Calculated properties

PBEsol+DMFT predicts that PtNiF2 (space group R-3m) (biaxially strained by +1.2% in the (0001) plane) has a largest local d moment surviving at long times in the paramagnet of 1.926 Bohr magnetons and a largest instantaneous d-electron local moment of 1.945 Bohr magnetons.